First-principles data

| compound | space group | system | method | remark | result |
|---|---|---|---|---|---|
| gas-phase reaction Rh(allyl)(chd) → Rh(chd) + allyl | - | chd: 1,3-cyclohexadiene | a collision-limit estimate on ωB97M-V//PBE0-D3(BJ) | not checked against measurements; unsure, as CCSD(T) disagrees; a structure keeps a stray imaginary mode | common logarithm of an upper bound on the high-pressure-limit rate constant in s⁻¹ at 200 °C -16.6; common logarithm of an upper bound on the high-pressure-limit rate constant in s⁻¹ at 300 °C -10.2; common logarithm of an upper bound on the high-pressure-limit rate constant in s⁻¹ at 400 °C -5.7 |
| Cl on O's site in amorphous InGaZnO4 of low density (4.75 g/cm³) | - | at an O site originally bonded to Ga at 1.81 Å, In at 2.05 Å, In at 2.21 Å | r²SCAN | a learned potential made the glass; not checked against measurements; one site in one model; may include the glass's own relaxation; the ion has left its site, so it's more like an interstitial near a neutral vacancy | (+1/-1) transition level below the conduction band -0.02 eV |
| amorphous phase of In-Ga-Zn-O with 10:1:1 cation stoichiometry | - | O atom (bonded to 2 In and 2 Zn; 2.97 Å from the defect) at interstitial H (charge +1; as a hydroxyl; nearest metals Zn at 2.2 Å, In at 2.5 Å, In at 2.6 Å, In at 2.7 Å and In at 2.9 Å) | r²SCAN | such values missed their lab check; a learned potential made the glass | C_Q (e²qQ/h) of ¹⁷O 1.82 MHz; asymmetry parameter of the nuclear quadrupole interaction 0.84 |
| Al substituting for Si at the (211) twin boundary in C11b MoSi2 | - | one solute atom per 0.85 nm² | PBEsol | not checked against measurements | solute binding energy at the most stable site relative to a substitutional site in bulk MoSi2, negative if bound -0.62 eV |
| CaF2(111) | - | reaction Ca* + F* + Sn(acac)2(g) → Ca(acac)* + SnF(acac)(g) at a top Ca atom (originally bonded to 7 F), 1.52 nm² cell | r2SCAN+rVV10 | not checked against measurements | reaction energy of ligand uptake 0.27 eV |
| hydroxylated α-cristobalite SiO2(101) (single silanols, 4.9 OH/nm²) | - | N atom (in C7H12HfN; bonded to 2 C and Hf; accepting an H bond from O) of the adsorbed product of the step O-Hf(C5H5)(NMe2)2* + H2 → O-HfH(C5H5)(NMe2)* + HNMe2 (earlier: HfCp(NMe2)3 binds at O-H and loses NMe2 as HNMe2), coverage = 0.61/nm2 | HSE06 ΔSCF on r2SCAN+rVV10 geometries | not checked against measurements; the product may have lower forms | XPS N 1s chemical shift referenced to N bonded to 2 C and one Hf in gaseous tris(dimethylamido)cyclopentadienylhafnium 0.79 eV |
| gaseous AlCl3(thf) | - | name: trichloro(tetrahydrofuran)aluminium | PBE0-D3(BJ)//ωB97X-D3(BJ) | not checked against measurements | first vertical ionization energy 10.24 eV; IE_ad 9.73 eV |
| SiH2* dissociation to SiH* + H* on the NiSi(111) surface exposing both Ni and Si | - | - | RPBE//rev-vdW-DF2 | not checked against measurements | Δ_rE for separately adsorbed species -0.87 eV |
| a-SiBCN containing 8 at.% H (Si28B24N54C8H10 cell) | - | reaction Si-N + NH3 → Si-NH2 + H-N of one molecule with one Si-N bond, for cleavage of one 1.84 Å bond chosen for its low transition- and final-state energies, with attack on Si bound to 4 N and the leaving N bridging 3 Si at 108° and 129° to the cleaved bond | rev-vdW-DF2 on r2SCAN+rVV10 geometries | the same calculation in r2SCAN+rVV10 missed its lab check on reaction energies; the glass is a bond-switching model; this glass's gap and easiest reactions may be those of defects | energy of the product minus that of the free molecule plus the empty glass -1.41 eV |
| methanol vapor adsorbed on unpassivated Al(111) | - | not dissociated, surface concentration 0.91E14 cm-2 | r2SCAN+rVV10 | - | adsorbate-induced work function change -0.82 eV |
| the reaction Rh(CH2CHCH2)3(g) + 6 chd(g) → Rh(s) + 6 C6H6(g) + 3 CH3CHCH2(g) + 9/2 H2(g) | - | chd: 1,3-cyclohexadiene | r2SCAN+rVV10//rev-vdW-DF2 | this method missed its lab check, putting depositions too far uphill | electronic reaction energy ΔE_r -2.76 eV; ΔG_rxn (200 °C, each gas at 1 bar) -7.82 eV; ΔG_rxn (300 °C, each gas at 1 bar) -8.67 eV; ΔG_rxn (400 °C, each gas at 1 bar) -9.53 eV |
| wurtzite AlN | #186 | complex of an Al-site vacancy and an O dopant on a N site, charge 0, spin 1, about Cs symmetry, nucleus: Al with 4 N at 1.87 to 1.89 Å, 1.87 Å from the atom with the most spin, mean of 2 alike, the lower in isotropic coupling's size of 2 such | HSE06 | - | spin density integrated over the atom's Voronoi cell -0.001 electrons; s-orbital spin population in the atom's PAW sphere -0.003 electrons; atomic p spin population ρ_p (PAW sphere) -0.005 electrons; d-projected spin magnetization within the atom's PAW sphere 0.004 electrons |